DFT results

| Formula | Symmetry | Case | Theory | Remark | Result | experiment |
|---|---|---|---|---|---|---|
| Mo₂Ge₃ | I4/mmm, #139 | - | r2SCAN+SOC | - | atomic volume 15.1 Å³/atom | - |
| kesterite-type CZTSe | - | -3% uniaxial strain along [001] | r2SCAN meta-GGA | - | lattice parameter along the a axis 5.765 Å; lattice constant c 11.04 Å; mass per unit volume 5.673 g/cc; average distance from each atom to its closest neighbor 2.435 Å; shortest Se–neighbor distance in the first coordination shell 2.407 Å; longest Se bond length in the first coordination shell 2.580 Å | Cu2ZnSnSe4 (tetragonal, I-4): density 5.657 g/cm³ (single crystal, grown by chemical transport, X-ray density); unstrained Cu2ZnSnSe4 (tetragonal, I-4): a = 5.681 Å |
| Al₂Cu₄HfY | P6̄m2, #187 | - | MACE-MPA-0 (machine-learned potential) | - | bulk modulus B0 99 GPa | - |
| Tl₃Pd₂ | P3̄m1, #164 | - | HSE06 hybrid DFT | without LO-TO splitting | highest Γ-point phonon frequency 145 cm-1 | - |
| In₅N₂AsSb₂ | Cm, #8 | - | r2SCAN meta-GGA | - | heat of formation -0.02 eV atom⁻¹ | - |
| GaCaH₅ | F4̄3m, #216 | - | PET-OMAD-S+D3(BJ) (machine-learned potential) | - | atomic volume 8.8 Å³/atom | - |
| MgNa₂Cl₄ | Cmmm, #65 | - | r2SCAN meta-GGA | - | lattice parameter along the a axis 8.029 Å; unit cell dimension b 11.10 Å; lattice constant c 3.778 Å; mass per unit volume 2.092 g/cc; average distance from each atom to its closest neighbor 2.593 Å | - |
| AlIrMo₃Ti₃ | R3, #146 | - | HSE06 hybrid DFT | - | DOS within ~0.2 eV of EF 0.494 states/eV per atom | - |
| AlRu₃Ti₂ | P4/mmm, #123 | - | r2SCAN meta-GGA | - | heat of formation -0.85 eV atom⁻¹ | - |
| lead bromide | P4₂/mnm, #136 | - | r2SCAN meta-GGA | without LO-TO splitting | highest Γ-point phonon frequency 150 cm-1 | - |
| Ga₅FeHf | P4/mmm, #123 | -3.6% uniaxial strain along [100], other dimensions held | HSE06 hybrid DFT | - | computed Eg 0.00 eV | - |
| GaPGeS | P3m1 | - | r2SCAN+rVV10 | - | atomic volume 22.0 Å³/atom | - |
| cobalt monogermanide | Pnma, #62 | -1% biaxial strain in the (010) plane | r2SCAN meta-GGA | - | lowest ω_opt(Γ) (< 0 if imaginary) 114.5 cm-1 | - |
| ZrPdAg | P4/nmm | - | TM | - | atomic volume 17.9 Å³/atom | - |
| LuO₃ | Cmcm, #63 | -1% biaxial strain in the (001) plane | r2SCAN meta-GGA | - | computed Eg 0.00 eV | - |
| Ag₅Nb | P4/mmm, #123 | - | r2SCAN meta-GGA | - | computed Eg 0.00 eV | - |
| CuMgKS₂ | P2/c, #13 | +3% shear strain between [001] and [010] | HSE06 hybrid DFT | - | computed smallest direct gap 3.687 eV | - |
| RhTi₃ | Fm3̄m, #225 | - | MS0 | not the ground state | atomic volume 15.8 Å³/atom | - |
| VLiNa₂S₂Se₂ | P2, #3 | - | r2SCAN+D3(BJ)-ATM | - | heat of formation -1.13 eV atom⁻¹ | - |
| ZnLaGe₂Si | I4mm, #107 | - | DFT (PBEsol) | - | bulk modulus B0 81 GPa | - |
| Ba3WO6 | C2/m | - | mTASK | - | computed Eg 3.92 eV | - |
| GaCsSe₂-mC16 | C2/c, #15 | on the lattice of CsAlSe2 | DFT (PBEsol) | - | static relative permittivity 9.1 | - |
| LiNa₃Br₄ | Pm3̄m, #221 | - | HSE06@PBE | - | computed Eg 5.44 eV | - |
| LaIBr2 | Cmc21 | - | rVV10 | - | mh* (harmonic average over directions) 0.729 m_e; Hill-averaged shear modulus GH 11.27 GPa; modulus of elasticity (Hill average) 29.11 GPa; highest zone-center phonon frequency of the computed cell 158.6 cm-1; LaI₃–LaBr₃ mixing energy (Cmcm endmembers as reference) 10.01 meV atom⁻¹; VRH Poisson's ratio 0.291 | - |